Computed values

Crystal & Space group & Functional & Result \\
\hline
CaLaMg2In2 & P-3m1 & DFT-r2SCAN & reflectivity at 450 nm 50 %; reflectivity at 550 nm 55 %; reflectivity at 633 nm 49 %; reflectivity at 650 nm 49 % \\
SrCuF6 & P-1 & r²SCAN shifted to the HSE06 gap & static index of refraction (electronic only) 2.01; optical dielectric constant 4.03; refractive index n (λ = 589 nm) 2.00; long-wavelength birefringence 0.252; Δn at 589 nm 0.160; absorption threshold for vertical transitions at α = 1 μm⁻¹ 1.95 eV \\
MgSn$_2$F$_6$ & P2$_1$/c & DFT-r2SCAN & principal component of the electric field gradient at the magnesium site 0.32 ×10²¹ V/m²; EFG asymmetry (Mg) 0.24; Mg quadrupolar coupling magnitude 1.53 MHz; frequency of the uppermost Mg NQR line 0.455 MHz; principal component of the electric field gradient at the tin site -23.7 ×10²¹ V/m²; EFG asymmetry (Sn) 0.08 \\
Ba28Al11 & Imm2 & DFT-r2SCAN & magnetic moment 0.04 μB per atom \\
Mg$_5$ZrRh$_6$ & Cmmm & DFT-r2SCAN & imaginary part of the interband dielectric function at 3 eV 10; imaginary part of the interband dielectric function at 5 eV 7.7 \\
C6H14ClNO5 & P21 & r²SCAN+rVV10 & hole effective mass along a direction 10° from [10−1] 12 m_e; hole effective mass along a direction 4° from [101] 16 m_e; effective mass of holes in the b direction 40 m_e \\
U$_3$Pt$_4$ & R-3 & DFT-r2SCAN & bulk modulus B$_0$ 122 GPa \\
Mg$_6$Pd$_2$Au & P4$_2$/mnm & DFT-r2SCAN & Fermi-level DOS projected onto Pd 4d orbitals (per eV per Pd atom) 0.11; Fermi-level DOS projected onto Au 5d orbitals (per eV per Au atom) 0.038 \\